Calculated properties

DFT-r2SCAN gives LiCrUS4 (space group Imma) a shortest Li–S bond length of 2.41 angstrom, a shortest Cr–S bond length of 2.46 angstrom and a shortest U–S bond length of 2.68 angstrom.
r²SCAN+U gives calcite-type FeBO3 (space group R-3c) a net magnetic moment μ of 0.00 μB/atom.
r²SCAN+rVV10 predicts that SrZn3Sb3 (space group P63/m) has a reflectance at 450 nm of 42 %, a reflectance at 550 nm of 33 %, a reflectance at 633 nm of 26 % and a reflectance at 650 nm of 25 %.
DFT-r2SCAN gives Ba2SrZn3 (space group P4/mmm) a ⟨q_Bader⟩(Ba) of 1.03 e, a ⟨q_Bader⟩(Sr) of 1.24 e and a ⟨q_Bader⟩(Zn) of -1.10 e.
DFT-r2SCAN predicts that hexagonal La5YIn3 (space group P63/mcm, hexagonal) has a cell volume per atom of 32.3 Å³ per atom.
DFT-r2SCAN gives Ba2CaAu2 (space group P4/mbm) an enthalpy of formation of -0.66 eV per atom.
DFT-r2SCAN gives Ca2Zn3Ga2 (space group C2/m) a Ca 3d projected DOS at the Fermi level (states/eV per Ca atom) of 0.52, a Zn 3d projected DOS at the Fermi level (states/eV per Zn atom) of 0.011, a Ga 4s projected DOS at the Fermi level (states/eV per Ga atom) of 0.047 and a Ga 4p projected DOS at the Fermi level (states/eV per Ga atom) of 0.49.
DFT-r2SCAN predicts that rhombohedral Sc3Pd4Cd (space group R-3m, rhombohedral) has an ε″ (interband, 3 eV) of 6.8 and an ε″ (interband, 5 eV) of 12.
DFT-r2SCAN gives monoclinic Ta3Be2B4 (space group C2/m, monoclinic) a total DOS at the Fermi energy calculated with SOC of 0.17 per eV per atom and an atomisation energy per atom including spin-orbit effects of 6.83 eV per atom.
r²SCAN+rVV10 gives Tl2LaHoS4 (space group P2/m) a me* of 1.10 m0.
DFT-r2SCAN gives Tl2U3HfO12 (space group R-3m) a shortest U–O bond length of 2.00 angstrom, a shortest Hf–O bond length of 2.08 angstrom and a shortest Tl–O bond length of 2.98 angstrom.
DFT-r2SCAN gives hexagonal Zr3Ir2PtAl3 (space group P-62m, hexagonal) an elastic shear modulus of 65.1 GPa, a modulus of elasticity in tension of 174 GPa, a ν of 0.33, a mass density of 9.87 g/cm3, a B of 174 GPa and a universal anisotropy index A^U of 1.6.